Simulation summary

LaMn2AlGaC (P4mm, no. 99) was studied in SevenNet-0 (machine-learned potential), where its E_form equals -0.38 eV per atom. Ba3Au2Zn2As4 (P-3m1, no. 164) was studied in TPSS (remark: doubtful: it includes the strain energy of another functional's geometry), where its E_form equals -0.79 eV per atom. MnHfCl6 (R-3) was studied in LDA (remark: doubtful: it includes the strain energy of another functional's geometry), where its E_form equals -1.61 eV per atom. Within LDA, Nb5VN3 (Cm, no. 8) (remark: doubtful: it includes the strain energy of another functional's geometry) is found to have an E_form of -1.19 eV per atom. Within HSE06, Mg2In (P-62m, no. 189) (remark: doubtful: it includes the strain energy of another functional's geometry) is found to have an E_form of -0.12 eV per atom. MgP3 (R-3m, no. 166) was studied in optB88-vdW (remark: doubtful: it includes the strain energy of another functional's geometry), where its E_form equals -0.23 eV per atom. ordered Na0.5Li1.5BeTe0.5S1.5 (Cm, no. 8) was studied in optB88-vdW (remark: doubtful: it includes the strain energy of another functional's geometry), where its E_form equals -1.17 eV per atom. Ti2VMo9 (Immm) was studied in PBEsol, where its E_form equals -0.12 eV per atom. LuNi4Sn (Cmmm, no. 65) was studied in HSE06, where its E_form equals -0.34 eV per atom. Mo4ZnC2P (P-6m2, no. 187) was studied in r2SCAN+SOC, where its E_form equals -0.15 eV per atom. ordered Mg0.5Cd0.5O (R-3m, no. 166) was studied in SCAN (remark: doubtful: it includes the strain energy of another functional's geometry), where its E_form equals -2.10 eV per atom. TlMgGaI2Br4 (C2, no. 5) was studied in PET-OMAD-S+D3(BJ) (machine-learned potential), where its E_form equals -1.13 eV per atom.